CsKCl2 in R-3m by r²SCAN+rVV10 => average net Bader charge per Cs atom 0.85 e, average net Bader charge per K atom 0.86 e, average net Bader charge per Cl atom -0.85 e
C22H40N6NiO2 in P-1, triclinic by r²SCAN+rVV10 => average net Bader charge per N atom -1.23 e, average net Bader charge per H atom 0.05 e, average net Bader charge per Ni atom 1.21 e, average net Bader charge per C atom 0.31 e, average net Bader charge per O atom -1.29 e
Na2Se2O7 in P-1 by r2SCAN meta-GGA => average net Bader charge per Na atom 0.91 e, average net Bader charge per Se atom 2.92 e, average net Bader charge per O atom -1.09 e
La6AsSe3S2 in C2/m, monoclinic by r²SCAN+rVV10 => average net Bader charge per La atom 1.57 e, average net Bader charge per As atom -1.81 e, average net Bader charge per Se atom -1.47 e, average net Bader charge per S atom -1.60 e